Calculated properties

NiAs-type CrTe, under uniaxial strain of -1% in the [11-20] direction | DFT-HSE06 | largest spin moment on one atom: 3.924 μB; vs experimental value: unstrained CrTe (NiAs type, P63/mmc): ordered moment = 2.45 μB (for Cr)
T-phase BiFeO<sub>3</sub>, under biaxial strain of -1.6% in the (001) plane | vdW-DF | largest spin moment on one atom: 3.693 μB; vs experimental value: unstrained BiFeO3 (perovskite, R3c): ordered moment = 3.7 μB (for Fe, neutron diffraction)
cesium lithium cobalt fluoride (Cs<sub>2</sub>LiCoF<sub>6</sub>) [R-3m], under biaxial strain of +2% in the (0001) plane | DFT-r2SCAN | largest spin moment on one atom: 3.117 μB
cubic LaCrO3 | DFT-PBEsol (remark: not the ground state) | largest spin moment on one atom: 2.247 μB; vs experimental value: LaCrO3 (perovskite, Pnma): ordered moment = 2.8 μB (for Cr)